La2CaSbN (P4/mmm, No. 123) | r²SCAN+rVV10 | mean Bader charge (Ca): 1.31 e | mean Bader charge (La): 1.30 e | mean Bader charge (Sb): -2.01 e | mean Bader charge (N): -1.90 e
AlZn6AuBa2 (C2/m, No. 12) | DFT (r2SCAN) | states at the Fermi level per eV per atom of its element (Ba 5d): 0.73 | states at the Fermi level per eV per atom of its element (Au 5d): 0.065 | states at the Fermi level per eV per atom of its element (Zn 3d): 0.007 | states at the Fermi level per eV per atom of its element (Al 3p): 0.44
CoMg3La (P21/m, No. 11) | DFT (r2SCAN) | volume: 22 Å³ per atom
Fe2TaTi3 (P4/mmm, No. 123) | DFT (r2SCAN) | interband ε2 (3 eV): 23 | interband ε2 (5 eV): 12
V14WFe (Cmmm) | DFT (r2SCAN) | sizes of spin moments (with spin-orbit coupling, W): 0.15 μB | sizes of spin moments (with spin-orbit coupling, Fe): 1.77 μB | net spin moment (with spin-orbit coupling): 2.78 μB per formula unit
Rb6UMo4O18 (C2/c) | hybrid DFT (HSE06) | calculated band gap: 4.5 eV
Ti8CN2 (C2/m, No. 12) | DFT (r2SCAN) | interband ε2 (0.5 eV): 69 | interband ε2 (0.75 eV): 43 | interband ε2 (1 eV): 31 | interband ε2 (1.25 eV): 25 | interband ε2 (1.5 eV): 23 | interband ε2 (2 eV): 20
V2CaCs2O7 (P21/c, No. 14) | DFT (r2SCAN) | electron density of states mass: 13 m_e | effective density of conduction states at 300 K: 1.2e+21 per cm³ | distance to the next conduction band: 0.00 eV | hole mass: 7.9 m_e | hole density of states mass: 6.3 m_e | effective density of valence states at 300 K: 4e+20 per cm³
Nb2Se9 (P-1, No. 2) | r²SCAN+rVV10 | elastic constant (C11): 44.4 GPa | elastic constant (C12): 13.7 GPa | elastic constant (C13): 16.9 GPa | elastic constant (C22): 35.2 GPa | elastic constant (C23): 21.2 GPa | elastic constant (C33): 42.1 GPa
Ho2DyLi3Te6 (C2/m, No. 12) | r²SCAN+rVV10 shifted to the HSE06 gap (remark: 4f levels left out) | calculated onset above band gap: 1.29 eV | onset of direct absorption at 10 per μm: 2.92 eV | direct absorption at 589 nm: 0.00 per μm | efficiency of an ideal solar cell 0.5 μm thick by direct absorption: 3.2 %
Sc2Mg3Cu4 (P-3m1) | DFT (r2SCAN) | reflectance (450 nm): 44 % | reflectance (550 nm): 51 % | reflectance (633 nm): 62 % | reflectance (650 nm): 63 %
Re2OF8 (C2/m, No. 12) | hybrid DFT (HSE06) | calculated least direct gap: 1.02 eV | calculated band gap with spin-orbit coupling: 0.97 eV | calculated least direct gap with spin-orbit coupling: 0.97 eV
AuNi3O (Pm-3m, No. 221) | DFT (r2SCAN) | shear modulus: 57.8 GPa | Young's modulus: 153 GPa | Poisson ratio: 0.33 | density: 11.2 g/cm³ | hydrostatic bulk modulus: 148 GPa | universal anisotropy index: 0.02
Au2Ag2PtPd2 (C2/m, No. 12) | DFT (r2SCAN) | mean interband ε2 from 800 to 2500 nm: 46
CoSrOSe (P63mc, No. 186) | DFT (r2SCAN) | bulk modulus: 64 GPa
DyMoO4Br (P-1) | DFT (r2SCAN) | mean Bader basin volume (Dy): 13.9 Å³ | mean Bader basin volume (Mo): 10.7 Å³ | mean Bader basin volume (O): 15.8 Å³ | mean Bader basin volume (Br): 35.2 Å³